First-principles data

vdW-DF-cx gives Cu5AuAg2 [#65] (remark: doubtful: it includes the strain energy of another functional's geometry) an E_mix (ref. Au3Cu5 and Ag3Cu5, both Cmmm) of 0.479 meV/atom.